DFT results

We ran PET-MAD-S 1.6 (machine-learned potential) on Fr3HF2 (space group P-3m1) and found that its mean atomic volume is 30.5 Å^3/atom. When Al4N2PSb (space group Pm) is calculated with BLYP, the mean atomic volume is 17.1 Å^3/atom.